At the PET-OMAD-S (machine-learned potential) level, tetragonal ordered Cs0.75Rb0.25SrSb (No. 107) shows a transverse speed of sound in a polycrystal of 1.267 km/s and an elastic Debye temperature of 118.2 K.